DFT results

[rev-vdW-DF2//r2SCAN+rVV10] β-ZrF4(100) with one added ZrF4 unit, reaction Zr* + 4 F* + 4 HBr(g) → ZrBr4(g) + 4 HF(g) at the added Zr atom (originally bonded to 6 F), 1.54 nm² cell (remark: r2SCAN+rVV10 missed its lab check on which materials etch): total reaction energy per atom removed = 2.19 eV